Simulation summary

## TaVO5 [P4/nmm]
DFT-HSE06 results
calculated E_g: 3.20 eV

## ZnB2I8 [P-3m1]
HSE06@PBE results
calculated E_g: 1.07 eV

## Ba2Al4AsP3 [P21]
DFT-HSE06 results
calculated E_g: 1.55 eV

## Ge2C3 [R-3m]
DFT-r2SCAN results
calculated E_g: 0.40 eV

## Ni3Pt [Pm-3m], using the Ni3Fe cell parameters
DFT-r2SCAN results
calculated E_g: 0.00 eV

## ferrous selenide [Cmme], +3% axial strain in the [010] direction
r2SCAN+rVV10 results
remark: doubtful: so small a gap may close between the k-points
calculated E_g: 0.07 eV

## LuBiSc2O6 [R32]
DFT-r2SCAN results
calculated E_g: 2.07 eV

## Ta3WSi8 [Immm]
DFT (LDA) results
calculated E_g: 0.00 eV

## YIn5N6 [P2/m]
DFT-PBE results
calculated E_g: 0.00 eV

## In3AlAs4 [Pmm2]
RPBE results
calculated E_g: 0.00 eV

## RuPdSi2 [P21], using the CoPdSi2 cell parameters
optB86b-vdW results
calculated E_g: 0.00 eV

## Ge3Se2S4 [P-1]
DFT (LDA) results
calculated E_g: 0.20 eV

## HgZn4S3Se2 [Cm], (0001)-plane biaxial strain: +1%
HSE06@PBE results
calculated E_g: 1.15 eV

## GaSe, sheet, +0.8% biaxial strain in its plane
GLLB-SC results
calculated E_g: 3.17 eV

## Ti2Ni2GeSi [P21/m], (010) biaxial strain, ε_∥ = +1%, ε_⊥ = 0
DFT-r2SCAN results
calculated E_g: 0.00 eV

## TiSi2O6 [C222], P = 12 GPa
DFT-HSE06 results
calculated E_g: 6.19 eV